Calculated properties

bimolecular oxidative-addition reaction between Ru(CH2CHCH2)2(g) and Si2H6(g) producing Ru(CH2CHCH2)2(SiH3)2(g) by ωB97M-V//ωB97X-D3(BJ) => Eckart-barrier tunneling enhancement factor at the highest saddle point at 100 °C 1, Eckart-barrier tunneling enhancement factor at the highest saddle point at 200 °C 1, Eckart-barrier tunneling enhancement factor at the highest saddle point at 300 °C 1, Eckart-barrier tunneling enhancement factor at the highest saddle point at 400 °C 1
gas-phase protolysis Hf(N(CH3)2)3Cp + N2H4 → Hf(N(CH3)2)2(NH2NH)Cp + HN(CH3)2 by ωB97M-V//ωB97X-D3(BJ) => Eckart-barrier tunneling enhancement factor at the highest saddle point at 100 °C 1.8, Eckart-barrier tunneling enhancement factor at the highest saddle point at 200 °C 1.5, Eckart-barrier tunneling enhancement factor at the highest saddle point at 300 °C 1.3, Eckart-barrier tunneling enhancement factor at the highest saddle point at 400 °C 1.2
the gas-phase reaction Hf(N(CH3)2)3Cp + HOSiH2OSiH2OH → Hf(OSiH2OSiH2OH)(N(CH3)2)2Cp + HN(CH3)2, path: direct proton transfer from the second OH; second reactant: a molecular model of a pair of neighbouring silanols; surface modeled: silica by ωB97M-V//ωB97X-D3(BJ) => Eckart-barrier tunneling enhancement factor at the highest saddle point at 100 °C 1, Eckart-barrier tunneling enhancement factor at the highest saddle point at 200 °C 1, Eckart-barrier tunneling enhancement factor at the highest saddle point at 300 °C 1, Eckart-barrier tunneling enhancement factor at the highest saddle point at 400 °C 1
protonolysis reaction TaCl3I2(g) + HI(g) → TaCl2I3(g) + HCl(g) by ωB97M-V//ωB97X-D3(BJ) => Eckart-barrier tunneling enhancement factor at the highest saddle point at 100 °C 1.3, Eckart-barrier tunneling enhancement factor at the highest saddle point at 200 °C 1.2, Eckart-barrier tunneling enhancement factor at the highest saddle point at 300 °C 1.1, Eckart-barrier tunneling enhancement factor at the highest saddle point at 400 °C 1.1
gas-phase protolysis MoH2(EtCp)2 + CH3OH → MoH(CH3O)(EtCp)2 + H2 by ωB97M-V//ωB97X-D3(BJ) => Eckart-barrier tunneling enhancement factor at the highest saddle point at 100 °C 2.2, Eckart-barrier tunneling enhancement factor at the highest saddle point at 200 °C 1.6, Eckart-barrier tunneling enhancement factor at the highest saddle point at 300 °C 1.4, Eckart-barrier tunneling enhancement factor at the highest saddle point at 400 °C 1.2
gas-phase ligand exchange WH2Cp2 + Al(C2H5)3 → WH(C2H5)Cp2 + AlH(C2H5)2 by ωB97M-V//ωB97X-D3(BJ) => Eckart-barrier tunneling enhancement factor at the highest saddle point at 100 °C 1.2, Eckart-barrier tunneling enhancement factor at the highest saddle point at 200 °C 1.1, Eckart-barrier tunneling enhancement factor at the highest saddle point at 300 °C 1.1, Eckart-barrier tunneling enhancement factor at the highest saddle point at 400 °C 1.1
vapor-phase protolysis MoO2Br2 + CH3C(O)OH -> MoO2(CH3C(O)O)Br + HBr by ωB97M-V//ωB97X-D3(BJ) => Eckart-barrier tunneling enhancement factor at the highest saddle point at 100 °C 1, Eckart-barrier tunneling enhancement factor at the highest saddle point at 200 °C 1, Eckart-barrier tunneling enhancement factor at the highest saddle point at 300 °C 1, Eckart-barrier tunneling enhancement factor at the highest saddle point at 400 °C 1
gas-phase protolysis SiH(N(CH3)2)3 + CH3SH → Si(N(CH3)2)3(SCH3) + H2 by ωB97M-V//ωB97X-D3(BJ) => Eckart-barrier tunneling enhancement factor at the highest saddle point at 100 °C 1.7, Eckart-barrier tunneling enhancement factor at the highest saddle point at 200 °C 1.4, Eckart-barrier tunneling enhancement factor at the highest saddle point at 300 °C 1.2, Eckart-barrier tunneling enhancement factor at the highest saddle point at 400 °C 1.2
gas-phase reaction Hf(MeCp)2(CH3)2 + Si(OH)(CH3)(OSiH3)2 → Hf(OSi(CH3)(OSiH3)2)(MeCp)(CH3)2 + MeCpH, second reactant: a molecular model of a silanol beside a methyl; surface modeled: a low-k organosilicate; MeCpH: 1-methylcyclopentadiene by ωB97M-V//ωB97X-D3(BJ) => Eckart-barrier tunneling enhancement factor at the highest saddle point at 100 °C 3.1, Eckart-barrier tunneling enhancement factor at the highest saddle point at 200 °C 2, Eckart-barrier tunneling enhancement factor at the highest saddle point at 300 °C 1.6, Eckart-barrier tunneling enhancement factor at the highest saddle point at 400 °C 1.4
gas-phase protolysis MnCp2 + PH3 → Mn(PH2)Cp + CpH by ωB97M-V//ωB97X-D3(BJ) => Eckart-barrier tunneling enhancement factor at the highest saddle point at 100 °C 2.9, Eckart-barrier tunneling enhancement factor at the highest saddle point at 200 °C 1.9, Eckart-barrier tunneling enhancement factor at the highest saddle point at 300 °C 1.5, Eckart-barrier tunneling enhancement factor at the highest saddle point at 400 °C 1.4
SiH2I2 + SiF2 → SiHF2SiHI2 (insertion, gas phase) by ωB97M-V//ωB97X-D3(BJ) => Eckart-barrier tunneling enhancement factor at the highest saddle point at 100 °C 1.1, Eckart-barrier tunneling enhancement factor at the highest saddle point at 200 °C 1.1, Eckart-barrier tunneling enhancement factor at the highest saddle point at 300 °C 1.1, Eckart-barrier tunneling enhancement factor at the highest saddle point at 400 °C 1
gas-phase protolysis Ir(acac)3 + CH3OH → Ir(CH3O)(acac)2 + Hacac, Hacac: acetylacetone (enol), acac: acetylacetonate by ωB97M-V//ωB97X-D3(BJ) => Eckart-barrier tunneling enhancement factor at the highest saddle point at 100 °C 1, Eckart-barrier tunneling enhancement factor at the highest saddle point at 200 °C 1, Eckart-barrier tunneling enhancement factor at the highest saddle point at 300 °C 1, Eckart-barrier tunneling enhancement factor at the highest saddle point at 400 °C 1
gas-phase formation of WO2(SiCl3)Cl and SiCl4 from WO2Cl2 and Si2Cl6 by silylation by ωB97M-V//ωB97X-D3(BJ) => Eckart-barrier tunneling enhancement factor at the highest saddle point at 100 °C 1, Eckart-barrier tunneling enhancement factor at the highest saddle point at 200 °C 1, Eckart-barrier tunneling enhancement factor at the highest saddle point at 300 °C 1, Eckart-barrier tunneling enhancement factor at the highest saddle point at 400 °C 1
the gas-phase protolysis GeH4 + CH3CH(CH3)OH → GeH3OCH(CH3)2 + H2 by ωB97M-V//ωB97X-D3(BJ) => Eckart-barrier tunneling enhancement factor at the highest saddle point at 100 °C 4.5, Eckart-barrier tunneling enhancement factor at the highest saddle point at 200 °C 2.3, Eckart-barrier tunneling enhancement factor at the highest saddle point at 300 °C 1.7, Eckart-barrier tunneling enhancement factor at the highest saddle point at 400 °C 1.5
gas-phase formation of TaH3(CH3O)2 and AlH2(CH3O) from TaH2(CH3O)3 and AlH3 via ligand exchange by ωB97M-V//ωB97X-D3(BJ) => Eckart-barrier tunneling enhancement factor at the highest saddle point at 100 °C 1, Eckart-barrier tunneling enhancement factor at the highest saddle point at 200 °C 1, Eckart-barrier tunneling enhancement factor at the highest saddle point at 300 °C 1, Eckart-barrier tunneling enhancement factor at the highest saddle point at 400 °C 1
gas-phase formation of Hf(SiHCl2)I3 and HI from HfI4 and SiH2Cl2 by silylation by ωB97M-V//ωB97X-D3(BJ) => Eckart-barrier tunneling enhancement factor at the highest saddle point at 100 °C 1.1, Eckart-barrier tunneling enhancement factor at the highest saddle point at 200 °C 1, Eckart-barrier tunneling enhancement factor at the highest saddle point at 300 °C 1, Eckart-barrier tunneling enhancement factor at the highest saddle point at 400 °C 1
gas-phase formation of Re(C2H5)F5 and Al(C2H5)2F from ReF6 and Al(C2H5)3 via ligand exchange by ωB97M-V//ωB97X-D3(BJ) => Eckart-barrier tunneling enhancement factor at the highest saddle point at 100 °C 1, Eckart-barrier tunneling enhancement factor at the highest saddle point at 200 °C 1, Eckart-barrier tunneling enhancement factor at the highest saddle point at 300 °C 1, Eckart-barrier tunneling enhancement factor at the highest saddle point at 400 °C 1
protonolysis reaction RuOF4(g) + HCOOH(g) → RuO(HCOO)F3(g) + HF(g) by ωB97M-V//ωB97X-D3(BJ) (ωB97X-V for some structures) => Eckart-barrier tunneling enhancement factor at the highest saddle point at 100 °C 1, Eckart-barrier tunneling enhancement factor at the highest saddle point at 200 °C 1, Eckart-barrier tunneling enhancement factor at the highest saddle point at 300 °C 1, Eckart-barrier tunneling enhancement factor at the highest saddle point at 400 °C 1
the gas-phase ligand exchange InHF2 + SiH4 → InH2F + SiH3F by ωB97M-V//ωB97X-D3(BJ) => Eckart-barrier tunneling enhancement factor at the highest saddle point at 100 °C 1, Eckart-barrier tunneling enhancement factor at the highest saddle point at 200 °C 1, Eckart-barrier tunneling enhancement factor at the highest saddle point at 300 °C 1, Eckart-barrier tunneling enhancement factor at the highest saddle point at 400 °C 1
gas-phase abstraction Ru(PhEt)(chd) + F → Ru(cyclo[CH2CHCHCHCHCH])(PhEt) + HF, PhEt: ethylbenzene, chd: 1,3-cyclohexadiene by ωB97M-V//ωB97X-D3(BJ) => Eckart-barrier tunneling enhancement factor at the highest saddle point at 100 °C 1, Eckart-barrier tunneling enhancement factor at the highest saddle point at 200 °C 1, Eckart-barrier tunneling enhancement factor at the highest saddle point at 300 °C 1, Eckart-barrier tunneling enhancement factor at the highest saddle point at 400 °C 1
gas-phase protolysis Pt(CH3O)(MeCp)(CH3)2 + CH3OH → Pt(CH3O)2(MeCp)(CH3) + CH4 by ωB97M-V//ωB97X-D3(BJ) => Eckart-barrier tunneling enhancement factor at the highest saddle point at 100 °C 2.1, Eckart-barrier tunneling enhancement factor at the highest saddle point at 200 °C 1.5, Eckart-barrier tunneling enhancement factor at the highest saddle point at 300 °C 1.3, Eckart-barrier tunneling enhancement factor at the highest saddle point at 400 °C 1.2
SiH(CH3)3 + SiF2 → CH3Si(CH3)2SiHF2 (insertion, gas phase) by ωB97M-V//ωB97X-D3(BJ) => Eckart-barrier tunneling enhancement factor at the highest saddle point at 100 °C 1.1, Eckart-barrier tunneling enhancement factor at the highest saddle point at 200 °C 1.1, Eckart-barrier tunneling enhancement factor at the highest saddle point at 300 °C 1.1, Eckart-barrier tunneling enhancement factor at the highest saddle point at 400 °C 1
gas-phase abstraction from TaCl5 by GeH3 to form TaCl4 and GeH3Cl by ωB97M-V//ωB97X-D3(BJ) => Eckart-barrier tunneling enhancement factor at the highest saddle point at 100 °C 1, Eckart-barrier tunneling enhancement factor at the highest saddle point at 200 °C 1, Eckart-barrier tunneling enhancement factor at the highest saddle point at 300 °C 1, Eckart-barrier tunneling enhancement factor at the highest saddle point at 400 °C 1
protonolysis reaction MoO2(CH3O)Br(g) + CH3OH(g) → MoO2(CH3O)2(g) + HBr(g) by ωB97M-V//ωB97X-D3(BJ) => Eckart-barrier tunneling enhancement factor at the highest saddle point at 100 °C 1.3, Eckart-barrier tunneling enhancement factor at the highest saddle point at 200 °C 1.2, Eckart-barrier tunneling enhancement factor at the highest saddle point at 300 °C 1.1, Eckart-barrier tunneling enhancement factor at the highest saddle point at 400 °C 1.1
protonolysis reaction ZrCl3F(g) + HF(g) → ZrCl2F2(g) + HCl(g) by ωB97M-V//ωB97X-D3(BJ) => Eckart-barrier tunneling enhancement factor at the highest saddle point at 100 °C 1, Eckart-barrier tunneling enhancement factor at the highest saddle point at 200 °C 1, Eckart-barrier tunneling enhancement factor at the highest saddle point at 300 °C 1, Eckart-barrier tunneling enhancement factor at the highest saddle point at 400 °C 1
the gas-phase protolysis GeCl4 + H2O2 → GeCl3OOH + HCl by ωB97M-V//ωB97X-D3(BJ) => Eckart-barrier tunneling enhancement factor at the highest saddle point at 100 °C 1.3, Eckart-barrier tunneling enhancement factor at the highest saddle point at 200 °C 1.2, Eckart-barrier tunneling enhancement factor at the highest saddle point at 300 °C 1.1, Eckart-barrier tunneling enhancement factor at the highest saddle point at 400 °C 1.1
gas-phase formation of WH(O)Cl3 and GeH3Cl from WOCl4 and GeH4 via ligand exchange by ωB97M-V//ωB97X-D3(BJ) => Eckart-barrier tunneling enhancement factor at the highest saddle point at 100 °C 1, Eckart-barrier tunneling enhancement factor at the highest saddle point at 200 °C 1, Eckart-barrier tunneling enhancement factor at the highest saddle point at 300 °C 1, Eckart-barrier tunneling enhancement factor at the highest saddle point at 400 °C 1
protonolysis reaction RuOF4(g) + HI(g) → RuOF3I(g) + HF(g) by ωB97M-V//ωB97X-D3(BJ) => Eckart-barrier tunneling enhancement factor at the highest saddle point at 100 °C 1.5, Eckart-barrier tunneling enhancement factor at the highest saddle point at 200 °C 1.3, Eckart-barrier tunneling enhancement factor at the highest saddle point at 300 °C 1.2, Eckart-barrier tunneling enhancement factor at the highest saddle point at 400 °C 1.1
protonolysis reaction Ta(OH)3Br2(g) + H2O(g) → Ta(OH)4Br(g) + HBr(g) by ωB97M-V//ωB97X-D3(BJ) => Eckart-barrier tunneling enhancement factor at the highest saddle point at 100 °C 1, Eckart-barrier tunneling enhancement factor at the highest saddle point at 200 °C 1, Eckart-barrier tunneling enhancement factor at the highest saddle point at 300 °C 1, Eckart-barrier tunneling enhancement factor at the highest saddle point at 400 °C 1
protonolysis reaction Ti(CH3O)2Cl2(g) + CH3OH(g) → Ti(CH3O)3Cl(g) + HCl(g) by ωB97M-V//ωB97X-D3(BJ) => Eckart-barrier tunneling enhancement factor at the highest saddle point at 100 °C 1, Eckart-barrier tunneling enhancement factor at the highest saddle point at 200 °C 1, Eckart-barrier tunneling enhancement factor at the highest saddle point at 300 °C 1, Eckart-barrier tunneling enhancement factor at the highest saddle point at 400 °C 1
the gas-phase ligand exchange ReF6 + BCl3 → ReClF5 + BCl2F by ωB97M-V//ωB97X-D3(BJ) => Eckart-barrier tunneling enhancement factor at the highest saddle point at 100 °C 1, Eckart-barrier tunneling enhancement factor at the highest saddle point at 200 °C 1, Eckart-barrier tunneling enhancement factor at the highest saddle point at 300 °C 1, Eckart-barrier tunneling enhancement factor at the highest saddle point at 400 °C 1
protonolysis reaction Ti(NH2)2Cl2(g) + NH3(g) → Ti(NH2)3Cl(g) + HCl(g) by ωB97M-V//ωB97X-D3(BJ) => Eckart-barrier tunneling enhancement factor at the highest saddle point at 100 °C 1, Eckart-barrier tunneling enhancement factor at the highest saddle point at 200 °C 1, Eckart-barrier tunneling enhancement factor at the highest saddle point at 300 °C 1, Eckart-barrier tunneling enhancement factor at the highest saddle point at 400 °C 1